An O atom (bonded to 2 Ga and 1 Zn at 1.84 to 2.09 Å) in amorphous GaZnO_x (Ga/Zn = 5/1) (non-defective cell, melt-quench realization 1) was studied in DFT (r2SCAN) (remark: such values missed their lab check; a learned potential made the glass), where its ¹⁷O quadrupole coupling constant (C_Q) equals 5.61 MHz and its EFG tensor asymmetry equals 0.51.
Within HSE06 on r2SCAN geometries, an O atom (neighbours Ga at 1.83 Å (which has 4 O), Zn at 1.92 Å (3 O), Zn at 1.97 Å (3 O); 3.11 Å from the defect) at an O vacancy (charge +1; the missing O was bonded to 3 In and 1 Zn; nearest metals Zn at 1.9 Å, In at 2.0 Å, In at 2.4 Å, In at 2.7 Å and Zn at 3.5 Å) in amorphous InGaZnO_x (In/Ga/Zn molar ratio 2/1/1) (remark: not checked against measurements; a learned potential made the glass; this form is never the stable one in HSE06) is found to have a ¹⁷O Fermi contact term of -38.8 MHz, a principal ¹⁷O HFCC (smallest in magnitude) of -29.6 MHz, a ¹⁷O hyperfine principal value (intermediate in magnitude) of -29.8 MHz and a principal ¹⁷O HFCC (largest in magnitude) of -56.9 MHz.
Within DFT (r2SCAN), an O atom (bonded to 2 In and 2 Zn; 2.97 Å from the defect) at an O vacancy (charge +2; the missing O was bonded to 1 In and 3 Zn; nearest metals In at 2.0 Å, Zn at 2.0 Å, Zn at 2.3 Å, Zn at 3.1 Å and Zn at 3.2 Å) in low-density a-InGaZnO₄ model with ρ = 4.75 g·cm⁻³ (remark: not checked against measurements; a learned potential made the glass; without the cell's charged background, about 0.2 eV higher per unit of positive charge; with the core hole its sign may differ) is found to have an O 1s binding energy shift in the initial-state approximation, relative to the O mean in the pristine film of 0.02 eV and a defect-induced initial-state shift in the O 1s binding energy of the same atom of 0.17 eV.
Within DFT-PBEsol, isolated Ni_ad on pseudomorphic Ni_2ML/Cu(111) (remark: the added element's arrangement is assumed) is found to have a distance to the closest Ni atom at the energetically most favorable site of 2.25 Å, a Δz from the clean surface's topmost atom, at the most stable binding site of 1.65 Å, a Bader charge at the most stable site of 0.07 e, an absolute Hirshfeld spin moment of the adatom at its most stable site of 0.89 Bohr magnetons and an energy in the hcp hollow less that in the fcc hollow of -0.012 eV.